Simulation summary

Task: estimate the HISS result for O-deficient site (V_O) with added N close to the a-HfO₂/a-InGa₃Zn₂O₈ interface (d_int = 1.4 Å (in a-InGa₃Zn₂O₈, from interface #1)) (remark: one site in one model; a metastable level in HSE06; the glass itself may hold the carrier; includes a wider rearrangement of the stack; an unsure charge correction; the same calculation in HSE06 missed its lab check).
Answer: transition level above valence band of amorphous InGa3Zn2O8 (+2/+1) 3.60 eV

Task: estimate the TASK result for interstitial O near the interface of amorphous Al2O3 on amorphous InGa3Zn2O8 (3.6 Å into the amorphous Al2O3 from interface 1, bonded to 1 Al + 1 O at charge +1, bonded to 4 Al at charge -2) (remark: one site in one model; one charge is only metastable; the glass itself may hold the carrier; the same calculation in HSE06 missed its lab check).
Answer: transition level above valence band of amorphous InGa3Zn2O8 (+1/0) -0.18 eV